Computed values

1. lithium boride (Li2B) (R-3m, No. 166): r²SCAN resistivity times mean free path, ρλ (along c) 35.81 10⁻¹⁶ Ω m²
2. La-Zn-Sn compound La3Zn2Sn (P4/mmm, No. 123), lattice parameters set to La3Zn2Al values: PBEsol resistivity times mean free path, ρλ (along c) 16.99 10⁻¹⁶ Ω m²